Within LDA, hexagonal-diamond Ge (P63/mmc) (-1% uniaxial strain along [11-20]) is found to have a lowest Γ-point phonon frequency excluding acoustic modes (imaginary reported as negative) of 52.16 cm^-1.
Within PET-OMAD-S (machine-learned potential), TaNb2WO8 (Cmm2) is found to have a lowest Γ-point phonon frequency excluding acoustic modes (imaginary reported as negative) of 98.66 cm^-1.
WMoSe3Te (P3m1) was studied in PET-OMat-S+D3(BJ) (machine-learned potential), where its lowest Γ-point phonon frequency excluding acoustic modes (imaginary reported as negative) equals 25.03 cm^-1.
Within PBE, ordered GaP0.5As0.5 (P-4m2) (+0.75% shear strain between [110] and [001]) is found to have a lowest Γ-point phonon frequency excluding acoustic modes (imaginary reported as negative) of 70.05 cm^-1.
ordered AlP0.25As0.75 (Cm) was studied in PET-MAD-S 1.6 (machine-learned potential), where its lowest Γ-point phonon frequency excluding acoustic modes (imaginary reported as negative) equals 78.51 cm^-1.
Within LDA, γ-MoC (P-6m2) is found to have a lowest Γ-point phonon frequency excluding acoustic modes (imaginary reported as negative) of 558.0 cm^-1.
Na6SbBi (P-6m2) (+0.5% uniaxial strain along [1-100]) was studied in PBE, where its lowest Γ-point phonon frequency excluding acoustic modes (imaginary reported as negative) equals 37.02 cm^-1.
ordered Ga0.5Al0.5Bi (P3m1) was studied in PBEsol+D3(BJ), where its lowest Γ-point phonon frequency excluding acoustic modes (imaginary reported as negative) equals 22.16 cm^-1.
Within PET-OMAD-S+D3(BJ) (machine-learned potential), beta-indium(II) selenide is found to have a lowest Γ-point phonon frequency excluding acoustic modes (imaginary reported as negative) of 14.31 cm^-1.
ordered Zr0.5Ti0.5Ge (Cmmm) was studied in PET-OMAD-S (machine-learned potential), where its lowest Γ-point phonon frequency excluding acoustic modes (imaginary reported as negative) equals -55.02 cm^-1.
WMo2GeSi5 (Cm) was studied in MACE-MPA-0 (machine-learned potential), where its lowest Γ-point phonon frequency excluding acoustic modes (imaginary reported as negative) equals 143.8 cm^-1.
bismuth trisulfide (R-3m) (+1.5% biaxial strain in the (0001) plane) was studied in optB88-vdW, where its lowest Γ-point phonon frequency excluding acoustic modes (imaginary reported as negative) equals 40.80 cm^-1.
Within PBE, Ca2OsH6 (Fm-3m) is found to have a lowest Γ-point phonon frequency excluding acoustic modes (imaginary reported as negative) of 163.6 cm^-1.
ScInN2 (R-3m) was studied in PW91, where its lowest Γ-point phonon frequency excluding acoustic modes (imaginary reported as negative) equals 134.1 cm^-1.
YSc2N3 (C2/m) (+1% biaxial strain in the (001) plane) was studied in r2SCAN, where its lowest Γ-point phonon frequency excluding acoustic modes (imaginary reported as negative) equals 153.4 cm^-1.
Within PET-MAD-S 1.6 (machine-learned potential), NiAs-type nickel monoantimonide (-1% biaxial strain in the (0001) plane) is found to have a lowest Γ-point phonon frequency excluding acoustic modes (imaginary reported as negative) of 137.7 cm^-1.
AgLu2Ge2 (P4/mbm) was studied in PBEsol, where its lowest Γ-point phonon frequency excluding acoustic modes (imaginary reported as negative) equals 49.28 cm^-1.
Within LDA, Ga2AlAs2Sb (Imm2) (-2.25% uniaxial strain along [100]) is found to have a lowest Γ-point phonon frequency excluding acoustic modes (imaginary reported as negative) of 58.69 cm^-1.
Ge5Si (Imm2) (+1% biaxial strain in the (001) plane) was studied in Tersoff (force field), where its lowest Γ-point phonon frequency excluding acoustic modes (imaginary reported as negative) equals 132.4 cm^-1.
EuGe2-type calcium disilicide (P-3m1) was studied in PBEsol, where its lowest Γ-point phonon frequency excluding acoustic modes (imaginary reported as negative) equals 186.2 cm^-1.
NbP (P-6m2) was studied in PET-OMat-S (machine-learned potential), where its lowest Γ-point phonon frequency excluding acoustic modes (imaginary reported as negative) equals 341.1 cm^-1.
Within MACE-MPA-0 (machine-learned potential), TiNb3Ir8 (P-4m2) is found to have a lowest Γ-point phonon frequency excluding acoustic modes (imaginary reported as negative) of -82.46 cm^-1.
Ta3Al2C3Si2 (R3m) was studied in PET-OMAD-S (machine-learned potential), where its lowest Γ-point phonon frequency excluding acoustic modes (imaginary reported as negative) equals 46.66 cm^-1.
Within GFN1-xTB (tight binding), Ga2AlPAs2 (I-4m2) is found to have a lowest Γ-point phonon frequency excluding acoustic modes (imaginary reported as negative) of 60.92 cm^-1.